1. a free-standing (010) film of 6 cation layers cut from antipolar orthorhombic (Pbca) Hf0.5Zr0.5O2, indexed on a 10.0 × 5.2 × 5.1 Å cell, Hf and Zr in alternate planes, with 2 HF taken up on each face per 51 Å² cell: one-shot HSE06 on r²SCAN+rVV10 orbitals and geometries (remark: this method missed its lab check; sensitive to the arrangement of H; the k-mesh can miss a band edge) IE from the bulk valence band edge (higher-E_vac face) 8.59 eV, ionisation energy I from bulk Ev at the face with lower E_vac 8.51 eV